Simulation summary

With optB88-vdW//rev-vdW-DF2, we obtain for the surface reaction CH2CCCHCHCHCO_ads → CH2CCCHCHCHC_ads + O_ads on single-crystal Rh(211) (remark: the same calculation in rev-vdW-DF2 missed its lab check) a barrier height from the adsorbed reactant to the transition state of 0.94 eV.
Calculations on Ti_i in rhombohedral GeTe with r²SCAN+rVV10 with HSE06 band edges (remark: a lower state may be missing; this method missed its lab check on levels) yield a zero-phonon line for hole capture in charge state +1 of 0.47 eV, a reorganization energy for hole capture by the q = +1 defect of 0.09 eV and a free-to-bound emission linewidth at room temperature (hole capture in charge state +1) of 0.16 eV.
Calculations on the N_O–V_O center in hexagonal La2O3 in P-3m1, #164 (charge state +1, O site with 4 La neighbours at 2.37–2.45 Å and O site with 6 La neighbours at 2.73 Å) with DFT-r2SCAN (remark: such values missed their lab check, which had only other elements) yield a La 3d ΔBE (initial state, defective minus perfect crystal, 2-atom average at 2.1 Å from the defect center) of -0.17 eV, a defect-induced change in the 3d binding energy of one lanthanum atom 2.9 Å from the center of the defect (initial-state model, relative to the perfect crystal) of -0.18 eV, an initial-state La 3d core-level binding-energy shift relative to the perfect crystal (single atom 3.4 Å from the defect center, lower value of the 2 inequivalent sites at that distance) of -0.01 eV, a La 3d BE shift vs. defect-free bulk in the initial-state approximation (single atom 3.4 Å from the defect centre, higher-valued of 2 environments at this distance) of 0.12 eV, a defect-induced change in the 3d binding energy of one lanthanum atom 3.8 Å from the center of the defect (initial-state model, relative to the perfect crystal) of -0.09 eV and a La 3d ΔBE (initial state, defective minus perfect crystal, 2-atom average at 4.1 Å from the defect center) of 0.03 eV.
With r²SCAN+rVV10, we obtain for AlN (wurtzite), Mg content 33.3% and V content 16.7% of cation sites (fully relaxed Al24Mg16V8N48 supercell, one special quasi-random structure) an average Bader charge of Al of 2.49 e, an average Bader charge of V of 1.99 e, an average Bader charge of Mg of 1.69 e and an average Bader charge of N of -2.14 e.
With DFT-r2SCAN, we obtain for oxygen at the Σ5 (310)[001] symmetric tilt grain boundary in fcc aluminum (solute at its minimum-energy site, area per solute 1.01 nm²) a distance from the O solute to the nearest Al atom of 1.86 Å and an oxygen solute atomic volume from Voronoi analysis of 10.8 Å^3.
Calculations on N_O in InGaZnO4 in P2/m, #10 (Ga and Zn ordered in rows, charge 0, spin 1/2, on the O site with 2 Ga and 2 Zn at a mean 2.03 Å, about Cs symmetry, nucleus: Ga with 4 O at 1.87 to 2.20 Å and 1 N at 1.92 Å, 1.92 Å from the atom with the most spin, mean of 2 alike) with DFT-HSE06 (remark: the isotropic part lacks core polarization) yield an A_iso(⁶⁹Ga) of -123 MHz and a Ga-69 dipolar hyperfine constant A_dip (A∥ = A_iso + 2A_dip) of 1.56 MHz.
With rev-vdW-DF2, we obtain for the reaction CH3C(O)2CHC(C)O* → CH3C(O)2CC(C)O* + H* on Mo(110) (remark: this method missed its lab check) a barrier height from the adsorbed reactant to the transition state of 1.34 eV.
With B2GP-PLYP-D3(BJ)//ωB97X-D3(BJ), we obtain for the process ZrH3Cl(g) + e⁻ → ZrH3(g) + Cl⁺(g) + 2e⁻ (remark: not checked against measurements) a reaction threshold energy from thermochemistry at 0 K of 18.20 eV.
With DFT-HSE06, we obtain for B_i in AlAs (remark: a lower state may be missing; a charge may not be stable; this method missed its lab check) a (+/0) level relative to the valence band maximum of 1.36 eV, a (+/0) level's depth below the conduction band minimum of 0.73 eV, a (0/−) level relative to the valence band maximum of 1.47 eV and a (0/−) level's depth below the conduction band minimum of 0.62 eV.
Calculations on Sr10Al4Si6O in Immm, #71 (r2SCAN-relaxed structure, a < b < c) with DFT-HSE06 yield a ballistic conductance per unit area across the (001) plane of 0.0104 ×10¹⁵ S/m², a ballistic conductance per unit area across the (100) plane of 0.126 ×10¹⁵ S/m², a ballistic conductance per unit area across the (010) plane of 0.00831 ×10¹⁵ S/m², a ballistic conductance per unit area across the (110) plane of 0.118 ×10¹⁵ S/m², a ballistic conductance per unit area across the (101) plane of 0.122 ×10¹⁵ S/m² and a ballistic conductance per unit area across the (011) plane of 0.00969 ×10¹⁵ S/m².
Calculations on (0001)-oriented wurtzite-type AlN between N-terminated WN(0001) electrodes at zero bias (idealized single-domain stack with sharp interfaces, film of 8 cation planes, its in-plane lattice imposed on WN (NiAs prototype)) with PBEsol on r²SCAN+rVV10 geometries (remark: the same calculation in r2SCAN+rVV10 missed its lab check; an electrode reconstructed; sensitive to spin; includes any change in the interface's bonding) yield a Φn(P away from electrode) − Φn(P toward electrode) of -0.08 eV.
With DFT-r2SCAN, we obtain for the Cl_O–N_O center in alpha-Al2O3 in R-3c, #167 (net charge +2 e) (remark: such values missed their lab check, which had only other elements) a defect-induced change in the 2p binding energy of one aluminum atom 1.9 Å from the center of the defect (initial-state model, relative to the perfect crystal) of 1.17 eV, a defect-induced change in the 2p binding energy of one aluminum atom 2.3 Å from the center of the defect (initial-state model, relative to the perfect crystal) of 0.67 eV, a defect-induced change in the 2p binding energy of one aluminum atom 2.4 Å from the center of the defect (initial-state model, relative to the perfect crystal) of 0.77 eV, a defect-induced change in the 2p binding energy of one aluminum atom 2.6 Å from the center of the defect (initial-state model, relative to the perfect crystal) of 1.05 eV, a defect-induced change in the 2p binding energy of one aluminum atom 2.7 Å from the center of the defect (initial-state model, relative to the perfect crystal) of 0.81 eV and a defect-induced change in the 2p binding energy of one aluminum atom 2.8 Å from the center of the defect (initial-state model, relative to the perfect crystal) of 0.97 eV.
With ωB97M-V//ωB97X-D3(BJ), we obtain for the gas-phase dissociation TiF3(NH2)⁻ → TiF3⁻ + NH2 (remark: not checked against measurements) an energy of dissociation at 0 K of 3.64 eV.
With HSE06 on r²SCAN geometries, we obtain for 3C-SiC (F-43m) with Sn on 1.56% of the C sites (7.6×10²⁰ cm⁻³) (periodic array of neutral dopants, at the undoped r2SCAN lattice, no spin-orbit coupling) (remark: not checked against measurements) a calculated mean energy of the lowest Sn p level in the gap (above the valence band edge) of 0.540 eV, a calculated bottom of the lowest Sn p level in the gap (above the valence band edge) of 0.52 eV, a calculated top of the lowest Sn p level in the gap (above the valence band edge) of 0.55 eV, a filling of the lowest Sn p level in the gap of 100 % and a share on Sn of the lowest Sn p level in the gap of 37 %.
Calculations on C_i in MgO (charge q = 0, 2S = 2, n_def = 1×10²⁰ cm⁻³, T = 300 K, BTE-RTA) with r²SCAN + T-matrix and Boltzmann transport (remark: this method missed its lab check; leaves out scattering by the defect's spin or reorientation) yield a cut-off frequency below which phonon modes account for 50% of the lattice heat conduction of 5.6 THz and a phonon mean free path at 50% cumulative thermal conductivity of 33 nm.
Calculations on an O atom (neighbours Ga at 1.82 Å (which has 4 O), In at 2.08 Å (5 O), In at 2.13 Å (5 O); 2.39 Å from the defect) at an O vacancy (charge +2; the missing O was bonded to 4 In; nearest metals In at 2.4 Å, In at 2.5 Å, In at 2.6 Å, In at 3.1 Å and In at 3.2 Å) in a-InGaO (In:Ga = 3:1) with LAK ΔSCF on r²SCAN geometries (remark: not checked against measurements; a learned potential made the glass; includes a lasting rearrangement of the glass; without the cell's charged background, about 0.2 eV higher per unit of positive charge) yield an O 1s binding energy relative to the average for oxygen in the defect-free film of 0.35 eV.